DFT results

a-InZnO (In:Zn = 1:2), In atom (bonded to 5 O and 1 H; to 6 O without the defect; 2.08 Å from the defect) at an O vacancy holding one H (charge +1; as H on metal; the missing O was bonded to 2 In and 2 Zn; nearest metals Zn at 2.0 Å, In at 2.1 Å, Zn at 2.1 Å, In at 2.5 Å and Zn at 2.9 Å) / LAK on r2SCAN geometries (remark: such values missed their lab check, which had only other elements; a learned potential made the glass) / quadrupole coupling C_Q of ¹¹⁵In 145 MHz
amorphous InGaZnO_x (In/Ga/Zn molar ratio 1/4/1), In atom (with a share of the trapped electrons; neighbours O at 2.11, 2.30, 2.44 and 2.55 Å; nearest metal Ga at 2.75 Å; 3.47 Å from the defect) at interstitial H (charge -1; as a hydroxyl; nearest metals Ga at 2.5 Å, Zn at 2.7 Å, In at 2.7 Å, Ga at 3.0 Å and In at 3.0 Å) / DFT-r2SCAN (remark: such values missed their lab check, which had only other elements; a learned potential made the glass; it may ionize in a larger cell; metals trap two of the electrons, and in HSE06 such forms are almost never as stable as charge +1; includes a lasting rearrangement of the glass) / quadrupole coupling C_Q of ¹¹⁵In -403 MHz / field-gradient asymmetry η 0.72
amorphous In-Ga oxide (In:Ga = 1:2), In atom (bonded to 7 O; 3.41 Å from the defect) at an O vacancy holding one H (charge +1; as H on metal; the missing O was bonded to 2 Ga; nearest metals Ga at 1.8 Å, Ga at 2.0 Å, Ga at 2.7 Å, In at 3.3 Å and In at 3.6 Å) / HSE06 on r2SCAN geometries (remark: such values missed their lab check, which had only other elements; a learned potential made the glass) / quadrupole coupling C_Q of ¹¹⁵In -69 MHz
a-InGaO (In:Ga = 1:1), In atom (bonded to 6 O at 2.17 to 2.30 Å), defect-free, quenched sample 8 / HSE06 on r2SCAN geometries (remark: such values missed their lab check, which had only other elements; a learned potential made the glass) / quadrupole coupling C_Q of ¹¹⁵In -204 MHz
a-InGaO (In:Ga = 2:1), In atom (bonded to 6 O; to 5 O without the defect; 2.82 Å from the defect) at an O vacancy (charge 0; the missing O was bonded to 2 In and 2 Ga; nearest metals Ga at 1.6 Å, Ga at 1.7 Å, In at 2.6 Å, In at 2.8 Å and Ga at 3.4 Å) / DFT-r2SCAN (remark: such values missed their lab check, which had only other elements; a learned potential made the glass; includes a lasting rearrangement of the glass) / quadrupole coupling C_Q of ¹¹⁵In -215 MHz / field-gradient asymmetry η 0.48
a-InZnO (In:Zn = 2:1), In atom (bonded to 6 O at 2.09 to 2.55 Å), defect-free, quenched sample 6 / DFT-r2SCAN (remark: such values missed their lab check, which had only other elements; a learned potential made the glass; the sign means little, as η is near 1) / quadrupole coupling C_Q of ¹¹⁵In -245 MHz / field-gradient asymmetry η 0.95
amorphous InGaZnO_x (In/Ga/Zn molar ratio 3/2/1), In atom (bonded to 6 O; 3.37 Å from the defect) at an O vacancy (charge +2; the missing O was bonded to 1 In, 1 Ga and 2 Zn; nearest metals Ga at 2.3 Å, Zn at 2.3 Å, Zn at 2.5 Å, In at 2.6 Å and Zn at 3.1 Å) / HSE06 on r2SCAN geometries (remark: such values missed their lab check, which had only other elements; a learned potential made the glass) / quadrupole coupling C_Q of ¹¹⁵In 279 MHz
amorphous In-Ga-Zn oxide (In:Ga:Zn = 3:1:1), In atom (bonded to 5 O at 2.09 to 2.20 Å), defect-free, quenched sample 6 / DFT-r2SCAN (remark: such values missed their lab check, which had only other elements; a learned potential made the glass) / quadrupole coupling C_Q of ¹¹⁵In 301 MHz / field-gradient asymmetry η 0.50
InGaZnO4 in the amorphous phase, In atom (neighbours O at 2.06, 2.08, 2.11, 2.18 and 2.18 Å; nearest metal Zn at 3.24 Å; 2.16 Å from the defect) at an O vacancy (charge +2; the missing O was bonded to 2 In and 2 Ga; nearest metals In at 2.2 Å, Ga at 2.3 Å, Ga at 2.4 Å, In at 2.7 Å and Ga at 3.3 Å) / DFT-r2SCAN (remark: such values missed their lab check, which had only other elements; a learned potential made the glass) / quadrupole coupling C_Q of ¹¹⁵In 203 MHz / field-gradient asymmetry η 0.87
amorphous InGaZnO_x (In/Ga/Zn molar ratio 5/1/6), In atom (bonded to 5 O at 2.08 to 2.19 Å) (the higher in coupling of 2 such), defect-free, quenched sample 6 / HSE06 on r2SCAN geometries (remark: such values missed their lab check, which had only other elements; a learned potential made the glass) / quadrupole coupling C_Q of ¹¹⁵In 185 MHz
In2O3 in the amorphous phase, In atom (bonded to 5 O; 3.96 Å from the defect) at an O vacancy (charge +2; the missing O was bonded to 4 In; nearest metals In at 2.1 Å, In at 2.1 Å, In at 2.6 Å, In at 3.0 Å and In at 3.5 Å) / LAK on r2SCAN geometries (remark: such values missed their lab check, which had only other elements; a learned potential made the glass) / quadrupole coupling C_Q of ¹¹⁵In -129 MHz
amorphous In-Zn oxide (In:Zn = 5:1), In atom (bonded to 6 O at 2.11 to 2.40 Å), defect-free, quenched sample 5 / DFT-r2SCAN (remark: such values missed their lab check, which had only other elements; a learned potential made the glass) / quadrupole coupling C_Q of ¹¹⁵In 218 MHz / field-gradient asymmetry η 0.60
amorphous InGaZnO_x (In/Ga/Zn molar ratio 4/1/1), In atom (bonded to 5 O; 3.57 Å from the defect) at an O vacancy (charge +2; the missing O was bonded to 3 In and 1 Ga; nearest metals Ga at 2.3 Å, In at 2.6 Å, In at 2.6 Å, In at 2.6 Å and Zn at 2.7 Å) / HSE06 on r2SCAN geometries (remark: such values missed their lab check, which had only other elements; a learned potential made the glass) / quadrupole coupling C_Q of ¹¹⁵In 197 MHz
amorphous In-Zn oxide (In:Zn = 1:5), In atom (bonded to 5 O; 2.49 Å from the defect) at an O vacancy holding one H (charge -1; as H on metal; the missing O was bonded to 2 In and 2 Zn; nearest metals Zn at 1.8 Å, Zn at 2.0 Å, In at 2.3 Å, In at 2.7 Å and Zn at 3.4 Å) / LAK on r2SCAN geometries (remark: such values missed their lab check, which had only other elements; a learned potential made the glass; it may ionize in a larger cell; metals trap two of the electrons, and in HSE06 such forms are almost never as stable as charge +1) / quadrupole coupling C_Q of ¹¹⁵In 290 MHz
amorphous In-Ga-Zn oxide (In:Ga:Zn = 10:1:1), In atom (bonded to 6 O; 3.65 Å from the defect) at an O vacancy with one H 3.3 Å away (charge -1; as H on metal; the missing O was bonded to 2 Ga and 1 Zn; the metals nearest to the vacant site are Ga at 1.6 Å, In at 2.0 Å, Ga at 2.2 Å, Zn at 3.3 Å and In at 3.7 Å) / LAK on r2SCAN geometries (remark: such values missed their lab check, which had only other elements; a learned potential made the glass; it may ionize in a larger cell; metals trap two of the electrons, and in HSE06 such forms are almost never as stable as charge +1; includes a lasting rearrangement of the glass) / quadrupole coupling C_Q of ¹¹⁵In 280 MHz
amorphous In-Zn oxide (In:Zn = 1:1), In atom (bonded to 6 O at 2.04 to 2.48 Å), defect-free, quenched sample 7 / HSE06 on r2SCAN geometries (remark: such values missed their lab check, which had only other elements; a learned potential made the glass) / quadrupole coupling C_Q of ¹¹⁵In -423 MHz
amorphous In-Ga oxide (In:Ga = 3:1), In atom (neighbours O at 2.11, 2.12, 2.14, 2.17, 2.21 and 2.57 Å; nearest metal In at 3.22 Å; 2.6 Å from the defect) at interstitial H (charge +1; as a hydroxyl; nearest metals Ga at 2.4 Å, In at 2.6 Å, In at 2.7 Å, In at 2.8 Å and In at 3.1 Å) / LAK on r2SCAN geometries (remark: such values missed their lab check, which had only other elements; a learned potential made the glass) / quadrupole coupling C_Q of ¹¹⁵In -144 MHz / field-gradient asymmetry η 0.39
amorphous InGaZnO_x (In/Ga/Zn molar ratio 2/3/1), In atom (bonded to 5 O at 2.09 to 2.29 Å), defect-free, quenched sample 7 / DFT-r2SCAN (remark: such values missed their lab check, which had only other elements; a learned potential made the glass) / quadrupole coupling C_Q of ¹¹⁵In -130 MHz / field-gradient asymmetry η 0.85
amorphous InGaZnO_x (In/Ga/Zn molar ratio 2/1/3), In atom (with a share of the trapped electrons; neighbours O at 2.16, 2.20, 2.25 and 2.29 Å; nearest metal Ga at 2.70 Å; 5.56 Å from the defect) at an O vacancy holding one H (charge -1; as H on metal; the missing O was bonded to 2 In, 1 Ga and 1 Zn; nearest metals In at 2.0 Å, In at 2.2 Å, Zn at 2.5 Å, Ga at 3.0 Å and Zn at 3.1 Å) / LAK on r2SCAN geometries (remark: such values missed their lab check, which had only other elements; a learned potential made the glass; metals trap two of the electrons, and in HSE06 such forms are almost never as stable as charge +1; the sign means little, as η is near 1) / quadrupole coupling C_Q of ¹¹⁵In -243 MHz / field-gradient asymmetry η 0.99
amorphous InGaZnO_x (In/Ga/Zn molar ratio 2/1/1), In atom (with a share of the trapped electrons; neighbours O at 2.14, 2.17, 2.21 and 2.39 Å; H at 2.30 Å; nearest metal Zn at 2.88 Å; 1.89 Å from the defect) at an O vacancy with one H 2.6 Å away (charge -1; as H on metal; the missing O was bonded to 2 In and 2 Zn; the metals nearest to the vacant site are Zn at 1.6 Å, In at 1.9 Å, In at 2.1 Å, Zn at 2.5 Å and Zn at 3.5 Å) / LAK on r2SCAN geometries (remark: such values missed their lab check, which had only other elements; a learned potential made the glass; metals trap two of the electrons, and in HSE06 such forms are almost never as stable as charge +1) / quadrupole coupling C_Q of ¹¹⁵In 234 MHz / field-gradient asymmetry η 0.44
amorphous InGaZnO_x (In/Ga/Zn molar ratio 2/1/2), In atom (bonded to 5 O at 2.06 to 2.39 Å), defect-free, quenched sample 5 / HSE06 on r2SCAN geometries (remark: such values missed their lab check, which had only other elements; a learned potential made the glass; the sign means little, as η is near 1) / quadrupole coupling C_Q of ¹¹⁵In -326 MHz
a-InZnO (In:Zn = 1:3), In atom (bonded to 6 O at 2.09 to 2.47 Å), defect-free, quenched sample 7 / DFT-r2SCAN (remark: such values missed their lab check, which had only other elements; a learned potential made the glass; the sign means little, as η is near 1) / quadrupole coupling C_Q of ¹¹⁵In -203 MHz / field-gradient asymmetry η 0.95